DFT results

Ag2ZnSiS4 (space group I-4) by PET-MAD-S 1.6 (machine-learned potential) => arithmetic mean of the Voigt and Reuss shear moduli 15.30 GPa, VRH-averaged elastic modulus E 42.44 GPa, stiffness matrix element C11 81.90 GPa, stiffness matrix element C12 58.71 GPa, stiffness matrix element C13 54.31 GPa, stiffness matrix element C33 69.40 GPa
Sn3GeRuP4 (space group P1) by PET-MAD-S 1.6 (machine-learned potential) => arithmetic mean of the Voigt and Reuss shear moduli 55.25 GPa, VRH-averaged elastic modulus E 137.7 GPa, highest Gamma-point phonon wavenumber of the calculated cell 378.5 cm-1, formation energy referenced to the P1 phases of Ge4RuP4 and Sn4RuP4 27.46 meV atom⁻¹, ν_VRH 0.246, speed of sound (longitudinal, polycrystalline) 5.362 km/s